Cs₂TeOF₄ (No. 63), holes | HSE06 with spin–orbit coupling (remark: The holes are so heavy that they may hop rather than move in bands, which the calculation assumes) | maximum PF/τ at room temperature 6.0 ×10¹⁰ W/(m K² s) | maximum PF/τ at 600 K 5.3 ×10¹⁰ W/(m K² s) | maximum PF/τ at 900 K 5.3 ×10¹⁰ W/(m K² s)
anatase TiO2 (I41/amd), F on O's site | r²SCAN with HSE06 band edges (remark: further charges may be stable) | charge-state transition level (1+/0) referenced to the VBM 3.63 eV
VPd5Pt6 (Immm) | r²SCAN with spin–orbit coupling | orbital contribution to the V magnetic moment with spins oriented along the c axis 0.037 μB
RhIrP6 (C2/m) | r2SCAN meta-GGA | V_zz(Ir) -4.06 ×10²¹ V/m² | quadrupole asymmetry parameter for iridium 0.23 | magnitude of the Ir quadrupole coupling constant 80.0 MHz | highest pure quadrupole resonance frequency of iridium 40.4 MHz
Cs₂Tl₂TeSe₂ (No. 12) | r²SCAN+rVV10 shifted to the HSE06 gap | α at 589 nm (direct transitions only) 27 per μm
SrMgP₃O₂N₅ (No. 14), F-for-O substitution (F_O), 4e site at (0.28, 0.55, 0.45), most favorable growth conditions for the defect | r²SCAN with HSE06 band edges | charge-state +1 formation energy (E_F at the VB maximum) -0.80 eV
I-42d ZnSnP2(101) on I-42d CuAlSe2(101), fit 2 | r²SCAN+rVV10 with dielectric-dependent hybrid r²SCAN band edges (remark: this method missed its lab check) | conduction band lineup (ZnSnP₂ measured from CuAlSe₂) -0.27 eV
Co3RhIr4 (Pmma) | r2SCAN meta-GGA | quadrupole asymmetry parameter for rhodium 0.67
Li2CaGeO4 (I-42m), Ni on Li's site | r²SCAN with HSE06 band edges | charge-state transition level (2−/3−) under the CBM 0.10 eV
MgVO₃ (No. 2) | r²SCAN+U | 3d orbital population per V atom (occupied states) 2.9 | occupied V 3d band center relative to the valence band maximum -3.65 eV | 2p orbital population per O atom (occupied states) 5.1 | occupied O 2p band center relative to the valence band maximum -3.85 eV
K₂CdP₂O₇ (No. 15), calculated at 300 K | r2SCAN meta-GGA | phonon frequency at which cumulative κ_lat reaches 90% of the total 362 cm-1
Ni₆Pt (No. 12) | r2SCAN meta-GGA | V_zz(Pt) -10.0 ×10²¹ V/m² | quadrupole asymmetry parameter for platinum 0.36
CuS₂Cl (No. 14) | r²SCAN+rVV10 shifted to the HSE06 gap | α at 589 nm (direct transitions only) 9.3 per μm
Ag₂MnInS₄ (No. 82) | r2SCAN meta-GGA | √⟨u_c²⟩ of S at 298 K 0.138 Å | square root of the mean-square displacement (MSD) of S along an axis normal to c at 298 K 0.134 Å
Mg8Pt2Cu (Immm) | r2SCAN meta-GGA | V_zz(Pt) -2.31 ×10²¹ V/m² | quadrupole asymmetry parameter for platinum 0.05
V₃Mn₄Ge (No. 47) | r²SCAN with spin–orbit coupling | magnetocrystalline anisotropy K 0.093 MJ/m³ | magnetic anisotropy energy (MAE) 0.0091 meV per magnetic atom | μ₀H_a 0.44 T
monoclinic ZrO2 (P21/c), Ga on Zr's site next to Nb on Zr's site | HSE06 hybrid DFT (remark: some electrons of Ga_Zr(-3) may be the host's own) | E_bind (energy cost of separating the pair) for E_F at the CBM -0.16 eV
CsTlNpF₆ (No. 149) | HSE06 hybrid DFT | calculated minimum direct band gap 4.12 eV
AlTi4N3 (P63/mmc) | r²SCAN0 | E_f -1.64 eV/atom
rhombohedral double perovskite Sr₂CrOsO₆ | r²SCAN with spin–orbit coupling | magnetocrystalline anisotropy K 1.79 MJ/m³ | magnetic anisotropy energy (MAE) 0.66 meV per magnetic atom
bixbyite In₂O₃ (No. 206), Fe-for-In substitution (Fe_In), at (0, 0, 0) on Wyckoff site 8a, growth optimized to form this defect | r²SCAN with HSE06 band edges | charge-state +1 formation energy (E_F at the VB maximum) -0.78 eV
Sr₂Sb₂O₂Se₃ (No. 12), F-for-O substitution (F_O), at the allowed chemical potentials that minimize its formation energy | r²SCAN with HSE06 band edges (remark: further charges may be stable; By its imaginary polar vibration the perfect crystal would distort at 0 K, and these numbers are for the undistorted form) | charge-state +1 formation energy (E_F at the VB maximum) 0.42 eV
CaIn₂P₂ (No. 194), electrons | HSE06 with spin–orbit coupling | thermoelectric power at 600 K and a carrier density of 1e+18 cm⁻³ -547 μV K⁻¹ | thermoelectric power at 600 K and a carrier density of 1e+19 cm⁻³ -353 μV K⁻¹ | thermoelectric power at 600 K and a carrier density of 1e+20 cm⁻³ -191 μV K⁻¹ | thermoelectric power at 600 K and a carrier density of 1e+21 cm⁻³ -95 μV K⁻¹
Ni2O(SO4) (C2/m), at 300 K | r²SCAN+U | v_median of heat carriers along the axis of largest κ 2.2 km/s | median relaxation time τ of the heat carriers in the direction of maximum thermal conductivity 1.9 ps
Sc₂Co₃Si (No. 166) | r2SCAN meta-GGA | D_sw 893 meV Å² | micromagnetic exchange constant 12 pJ/m
double perovskite Ba2YSbO6 (Fm-3m), Y vacancy, in the growth that favours it most | r²SCAN with HSE06 band edges | charge-state +2 formation energy (E_F at the VB maximum) 2.51 eV
Cr(C3H6O)2(SCN)2 (P-1) | r²SCAN with spin–orbit coupling | Cr orbital magnetic moment (spin quantization axis along [1 0.73 0.56]) -0.029 μB | Cr orbital magnetic moment (spin quantization axis along [0.04 −0.54 1]) -0.011 μB
Ru on Ga2AsSb(110) | r²SCAN with HSE06 band edges (remark: this method failed a lab check: a barrier's change between two contacts on one III–V crystal; this method failed a lab check: a barrier's change between two nitrides or other such compounds on Si or Ge) | n-type SBH -0.04 eV
Sr₈AsN₄ (No. 216) | r²SCAN+rVV10 | volume per atom 27.7 Å^3/atom
PdPt₄InGe (No. 123) | r2SCAN meta-GGA | V_zz(Ge) 0.25 ×10²¹ V/m²
cubic perovskite BaSnO₃, native Sn interstitial (Snᵢ), at the allowed chemical potentials that minimize its formation energy | r²SCAN with HSE06 band edges (remark: further charges may be stable) | charge-state +4 formation energy (E_F at the VB maximum) -1.63 eV | charge-state +3 formation energy (E_F at the VB maximum) 0.03 eV | charge-state +2 formation energy (E_F at the VB maximum) 2.07 eV | charge-state +1 formation energy (E_F at the VB maximum) 4.55 eV | charge-state 0 formation energy (E_F at the VB maximum) 7.05 eV
ZnAl₂O₄ spinel, Mn-for-Zn substitution (Mn_Zn), at the allowed chemical potentials that minimize its formation energy | r²SCAN with HSE06 band edges | ΔH_f (E_F = E_VBM + E_g/2) 0.03 eV